ordered ZnS₀.₅Se₀.₅ in P3m1 by GLLB-SC → hole mass (harmonic mean over directions) 0.423 m_e
Al2PAs in P-4m2 by DFT-PBE → hole mass (harmonic mean over directions) 0.290 m_e, shear modulus (Hill average) 44.46 GPa, Young's modulus (Hill average) 111.1 GPa, elastic constant C11 141.5 GPa, elastic constant C12 27.18 GPa
Na₆LiAuS₄ in C2/m by DFT-PBE (remark: doubtful) → hole mass (harmonic mean over directions) 1.855 m_e
NaLiTa2O6 in R3, +1.5% uniaxial strain along [1-100] by DFT-PBEsol (remark: doubtful: the k-points may have missed a band edge, or a crossing of bands) → hole mass (harmonic mean over directions) 2.658 m_e